DFT results

a-SiO2 slab with 4.1 surface OH per nm², reaction O-[C3H9Si]* + MoO2Cl2 → O-MoO2Cl* + [C3H9Si]Cl at a full inhibitor layer of (dimethylamino)trimethylsilane (bound by SiMe3(NMe2) + H* → SiC3H9* + C2H7N; 2.8 per nm²), less one molecule per cell,, 1.45 nm² supercell, gas pressure 10 Pa by transition-state theory on optB88-vdW//r²SCAN+rVV10 (remark: not checked against measurements; one patch of a glass that a learned potential made; the slab has a lower form; with estimated vibrations) -> log10 of the rate constant of the reaction from the adsorbed state in s⁻¹ (400 °C) 2.2
a-Al2O3 slab with 7.2 surface OH per nm², reaction MoCl5 → MoCl4* + Cl* at a full inhibitor layer of trichloro(propyl)silane (bound by Si(nPr)Cl3 + H* → SiC3H7Cl2* + HCl; 2.7 per nm²), 1.11 nm² supercell, gas pressure 10 Pa by transition-state theory on optB88-vdW//r²SCAN+rVV10 (remark: not checked against measurements; from a constrained structure, not a true saddle; one patch of a glass that a learned potential made; the slab has a lower form; with estimated vibrations) -> log10 of the rate constant of the reaction from the adsorbed state in s⁻¹ (400 °C) -1.3
a-HfO2 slab with 6.7 surface OH per nm², reaction ethanedithiol → C2H5S2* + H* (by S-H scission; ethanedithiol = 1,2-ethanedithiol), 1.19 nm² supercell, gas pressure 10 Pa by transition-state theory on ωB97M-V//r²SCAN+rVV10 (remark: r2SCAN+rVV10 missed its lab check on sticking probabilities; one patch of a glass that a learned potential made; with estimated vibrations) -> log10 of the rate constant of the reaction from the adsorbed state in s⁻¹ (250 °C) 8.5
bare TiN(100), reaction Mo(PhEt)2 → Mo(PhEt)* + PhEt* (Mo(PhEt)2 = bis(ethylbenzene)molybdenum) at a full inhibitor layer of butylphosphonic acid (bound by BuPO3H2 → PC4H10O3* + ½ H2; 5.6 per nm²), less one molecule per cell,, 1.78 nm² cell, gas at 10 Pa by transition-state theory on rev-vdW-DF2//r²SCAN+rVV10 (remark: not checked against measurements; a structure isn't fully relaxed; a surface atom is drawn up, over an unknown barrier; from a constrained structure, not a true saddle; its electronic state is in doubt; the top may be a constrained point on the way into the layer; with estimated vibrations) -> log10 of the rate constant of the reaction from the adsorbed state in s⁻¹ (250 °C) -68.3
bare copper(111), reaction Ru(tmm)(CO)3 → Ru(CO)3* + tmm* (Ru(tmm)(CO)3 = tricarbonyl(trimethylenemethane)ruthenium) at a full inhibitor layer of 1-octanethiol (bound by OctSH → C8H17S* + ½ H2; 6.1 per nm²), less one molecule per cell,, 1.48 nm² supercell, gas pressure 10 Pa by transition-state theory on rev-vdW-DF2//r²SCAN+rVV10 (remark: not checked against measurements; from a constrained structure, not a true saddle; the inhibitors move aside, over an unknown barrier; with estimated vibrations) -> log10 of the rate constant of the reaction from the adsorbed state in s⁻¹ (250 °C) -22.0
amorphous TiO2 with 4.1 OH per nm², carrying the product of O-H* + MoOF4 → O-MoOF3* + HF, reaction MoOF3* + H2 → MoHF3(OH)*, 1.46 nm² cell, gas at 10 Pa by transition-state theory on rev-vdW-DF2//r²SCAN+rVV10 (remark: not checked against measurements; one patch of a glass that a learned potential made; the reference surface relaxed to a lower form; with estimated vibrations) -> log10 of the rate constant of the reaction from the adsorbed state in s⁻¹ (250 °C) -4.8
bare Ru(0001), reaction Ru(cymene)(chd) → C16H21Ru* + H* (by C-H scission; Ru(cymene)(chd) = (1,3-cyclohexadiene)(p-cymene)ruthenium) at a full inhibitor layer of acetic acid (bound by AcOH → C2H3O2* + ½ H2; 7.6 per nm²), 1.57 nm² cell, gas at 10 Pa by transition-state theory on rev-vdW-DF2//r²SCAN+rVV10 (remark: not checked against measurements; from a constrained structure, not a true saddle; the inhibitors move aside, over an unknown barrier; with estimated vibrations) -> log10 of the rate constant of the reaction from the adsorbed state in s⁻¹ (250 °C) -31.3
amorphous Si3N4 with surface densities of 4.3 NH2 and 4.3 NH per nm², reaction RuO4 → RuO4* (in which the surface's Si-N bond parts) at a full inhibitor layer of butylamine (bound by BuNH2 → C4H11N*; 1.7 per nm²), 1.16 nm² supercell, gas pressure 10 Pa by transition-state theory on optB88-vdW//r²SCAN+rVV10 (remark: not checked against measurements; from a constrained structure, not a true saddle; its edge-sharing tetrahedra may be unusually reactive; one patch of a glass that a learned potential made; the adsorbed precursor is ionized, so this holds only at about one per cell; the slab has a lower form; with estimated vibrations) -> log10 of the rate constant of the reaction from the adsorbed state in s⁻¹ (250 °C) -29.8
bare tungsten(110), reaction Hf(NMe2)4 → Hf(NMe2)3* + NMe2* (Hf(NMe2)4 = tetrakis(dimethylamido)hafnium) at a full inhibitor layer of benzaldehyde (bound by benzaldehyde → C7H5O* + ½ H2; 2.0 per nm²), 1.48 nm² supercell, gas pressure 10 Pa by transition-state theory on rev-vdW-DF2//r²SCAN+rVV10 (remark: not checked against measurements; from a constrained structure, not a true saddle; the inhibitors move aside, over an unknown barrier; with estimated vibrations) -> log10 of the rate constant of the reaction from the adsorbed state in s⁻¹ (250 °C) 2.0
a-InGaZnO4 slab with 6.9 surface OH per nm², reaction Ru(EtCp)2 → Ru(EtCp)* + EtCp* (Ru(EtCp)2 = bis(ethylcyclopentadienyl)ruthenium), 1.16 nm² supercell, gas pressure 10 Pa by transition-state theory on HSE06-D3(BJ)//r²SCAN+rVV10 (remark: r2SCAN+rVV10 missed its lab check on sticking probabilities; crowded by its periodic images; one patch of a glass that a learned potential made; the saddle covers only part of the step; the slab has a lower form; with estimated vibrations) -> log10 of the rate constant of the reaction from the adsorbed state in s⁻¹ (250 °C) -11.0
wurtzite-structure (B4) CoO(0001) with 5.7 bridging OH per nm², standing in for the native oxide of cobalt, reaction [C5H7O2]* + Ru(tmm)(CO)3 → [C5H7O2]Ru(tmm)(CO)2* + CO (Ru(tmm)(CO)3 = tricarbonyl(trimethylenemethane)ruthenium) at a full inhibitor layer of acetylacetone (enol) (bound by Hacac + OH* → C5H7O2* + H2O; 2.8 per nm²), 1.40 nm² supercell, gas pressure 10 Pa by transition-state theory on rev-vdW-DF2//r²SCAN+rVV10 (remark: not checked against measurements; from a constrained structure, not a true saddle; other bonds change too; this method nearly closes the oxide's gap; with estimated vibrations) -> log10 of the rate constant of the reaction from the adsorbed state in s⁻¹ (250 °C) -32.0
Cu2O(100) with 5.6 bridging OH/nm² (model of native copper oxide), reaction Zr(NMe2)4 → Zr(NMe2)3* + NMe2* (with further changes of bonds; Zr(NMe2)4 = tetrakis(dimethylamido)zirconium), 1.43 nm² supercell, gas pressure 10 Pa by transition-state theory on optB88-vdW//r²SCAN+rVV10 (remark: r2SCAN+rVV10 missed its lab check on sticking probabilities; crowded by its periodic images; includes a rearrangement of the surface; the saddle may be that of another motion; with estimated vibrations) -> log10 of the rate constant of the reaction from the adsorbed state in s⁻¹ (250 °C) 6.9
amorphous Ta2O5 with 4.7 OH per nm², reaction HfCpCl3 → Hf(C5H5)Cl2* + Cl* (HfCpCl3 = trichloro(cyclopentadienyl)hafnium), 1.27 nm² cell, gas at 10 Pa by transition-state theory on optB88-vdW//r²SCAN+rVV10 (remark: r2SCAN+rVV10 missed its lab check on sticking probabilities; includes a surface proton's move; one patch of a glass that a learned potential made; the saddle may be that of another motion; the slab has a lower form) -> log10 of the rate constant of the reaction from the adsorbed state in s⁻¹ (250 °C) 3.6
Co(0001)-(1×1)-H with H in fcc sites, reaction BuSH → SH* + C4H9* (BuSH = butanethiol), 0.84 nm² supercell, gas pressure 10 Pa by transition-state theory on optB88-vdW//r²SCAN+rVV10 (remark: r2SCAN+rVV10 missed its lab check on sticking probabilities; with estimated vibrations) -> log10 of the rate constant of the reaction from the adsorbed state in s⁻¹ (250 °C) -7.3